{"compound": "amorphous Al2O3 with 7.2 OH per nm²", "system": "reaction [C5H7O2]* + WCl5 → Cl* + [C5H7O2]WCl4 at a full inhibitor layer of acetylacetone (enol) (bound by Hacac + OH* → C5H7O2* + H2O; 3.6 per nm²), 1.11 nm² cell", "method": "rev-vdW-DF2//r2SCAN+rVV10", "remark": "not checked against measurements; one patch of a glass that a learned potential made; the slab has a lower form", "overall energy change of reaction from isolated reactants to isolated products [eV]": -0.44}
{"compound": "bare Cu(111) slab", "system": "reaction Ru(tmm)(CO)3 → Ru(tmm)(CO)2* + CO* (Ru(tmm)(CO)3 = tricarbonyl(trimethylenemethane)ruthenium) at a full inhibitor layer of butylamine (bound by BuNH2 → C4H10N* + ½ H2; 6.1 per nm²), less one molecule per cell,, lateral cell area: 1.48 nm²", "method": "rev-vdW-DF2//r2SCAN+rVV10", "remark": "not checked against measurements", "reaction energy with the products still adsorbed, referenced to the separated reactants [eV]": 2.60}
{"compound": "C2H5 + O → CH3CH + OH reaction with all species adsorbed on Ru(0001)", "method": "r2SCAN+rVV10//rev-vdW-DF2", "remark": "not checked against measurements", "reaction energy relative to isolated adsorbed species, without coadsorbate interactions [eV]": 0.31}
{"compound": "SiFN(CH3)2* → N(CH3)2* + SiF* on Si-terminated TaSi2(10-12)", "method": "RPBE//rev-vdW-DF2", "remark": "not checked against measurements", "reaction energy relative to isolated adsorbed species, without coadsorbate interactions [eV]": -0.16}
{"compound": "the reaction Mo(NH2)F5* → MoF5* + NH2* on Mo/N-terminated β-Mo2N(001)", "method": "rev-vdW-DF2", "remark": "this method puts whole depositions too far uphill", "reaction energy relative to isolated adsorbed species, without coadsorbate interactions [eV]": -1.77}
{"compound": "Ni(CH2CCH2)* → Ni* + CH2CCH2* on the Si-terminated (111) surface of NiSi2", "method": "optB88-vdW//rev-vdW-DF2", "remark": "this method puts whole depositions too far uphill", "reaction energy relative to isolated adsorbed species, without coadsorbate interactions [eV]": -0.30}
{"compound": "reaction Rh(CH2CHCHCH2)(Cp)* + O* → Rh(Cp)* + CH2CHCHCH2O* on Rh(211)", "method": "optB88-vdW//rev-vdW-DF2", "remark": "this method puts whole depositions too far uphill", "reaction energy relative to isolated adsorbed species, without coadsorbate interactions [eV]": -0.61}
{"compound": "reaction Ni(CH2CCH2)* → Ni* + CH2CCH2* on Ni-terminated δ-Ni2Si(100) (axes b < a < c)", "method": "rev-vdW-DF2", "remark": "this method puts whole depositions too far uphill", "reaction energy relative to isolated adsorbed species, without coadsorbate interactions [eV]": 0.11}
{"compound": "SiH2F2* → SiH2F* + F* on the Si-terminated CoSi2(111) surface", "method": "RPBE//rev-vdW-DF2", "remark": "not checked against measurements", "reaction energy relative to isolated adsorbed species, without coadsorbate interactions [eV]": -0.15}
{"compound": "bare AlN(10-10) surface", "system": "etch step *NH2 + *NH → *N + NH3(g) (NH3 forming from NH2 and a neighbouring NH; once the site has reacted with 3 HF), lateral cell area of 0.93 nm²", "method": "RPBE//r2SCAN+rVV10", "remark": "not checked against measurements; other bonds change too; the initial surface may have a lower form", "reaction energy (to separated products), optimal site found [eV]": 1.93}
{"compound": "C2H5* → C2H4* + H* on C49 TiSi2(021) (Si-terminated, a < c < b setting)", "method": "RPBE//rev-vdW-DF2", "remark": "not checked against measurements", "reaction energy relative to isolated adsorbed species, without coadsorbate interactions [eV]": 0.50}
{"compound": "amorphous InGaZnO4 surface with an OH density of 6.9 nm⁻²", "system": "reaction [C6H6N]* + MoO2Cl2 → Cl* + [C6H6N]MoO2Cl at a full inhibitor layer of aniline (bound by aniline + OH* → C6H6N* + H2O; 4.3 per nm²), less one molecule per cell,, lateral cell area: 1.16 nm²", "method": "optB88-vdW//r2SCAN+rVV10", "remark": "not checked against measurements; in the adsorbed product the ligand only bridges to the surface; one patch of a glass that a learned potential made; the slab has a lower form", "reaction energy with the products still adsorbed, referenced to the separated reactants [eV]": -0.46}